First-principles data

Within HSE06, mercury zinc sulfide (Hg$_2$ZnS$_3$) (Cmc2$_1$) (temperature: 300) is found to have an average lattice thermal conductivity without isotope scattering at 300 K from the Boltzmann transport equation using HSE06 of 1.44 W/mK, a relative contribution of four-phonon processes to the scattering of heat-carrying modes at 300 K, from the Boltzmann transport equation with HSE06 of 30.6 % and a thermal-conductivity-weighted median phonon mean free path at 300 K from HSE06 BTE calculations of 95.3 nm.
magnesium aluminum selenide (Mg$_3$Al$_2$Se$_6$) (R$\bar{3}$m) (temperature: 300, grain: 20) was studied in HSE06+D3, where its average lattice thermal conductivity without isotope scattering at 300 K from the Boltzmann transport equation using HSE06 equals 6.31 W/mK, its relative contribution of four-phonon processes to the scattering of heat-carrying modes at 300 K, from the Boltzmann transport equation with HSE06 equals 9.1 % and its thermal-conductivity-weighted median phonon mean free path at 300 K from HSE06 BTE calculations equals 29.9 nm.
trirutile NiTa$_2$O$_6$ (temperature: 300) was studied in HSE06 (remark: without scattering by spins), where its average lattice thermal conductivity without isotope scattering at 300 K from the Boltzmann transport equation using HSE06 equals 6.64 W/mK.
Ho2SiI2 (R-3m) was studied in HSE06+D3, where its average lattice thermal conductivity without isotope scattering at 300 K from the Boltzmann transport equation using HSE06 equals 6.01 W/mK.
CuPS (Pnma) (temperature: 300) was studied in HSE06, where its average lattice thermal conductivity without isotope scattering at 300 K from the Boltzmann transport equation using HSE06 equals 8.45 W/mK, its relative contribution of four-phonon processes to the scattering of heat-carrying modes at 300 K, from the Boltzmann transport equation with HSE06 equals 9.6 % and its thermal-conductivity-weighted median phonon mean free path at 300 K from HSE06 BTE calculations equals 106.1 nm.
magnesium indium sulfide (Mg$_2$In$_2$S$_5$) (P$\bar{3}$m1) was studied in HSE06+D3, where its average lattice thermal conductivity without isotope scattering at 300 K from the Boltzmann transport equation using HSE06 equals 6.84 W/mK.
Within HSE06+D3, calcium indium sulfide (Ca$_2$In$_2$S$_5$) (P$\bar{3}$m1) is found to have an average lattice thermal conductivity without isotope scattering at 300 K from the Boltzmann transport equation using HSE06 of 8.19 W/mK.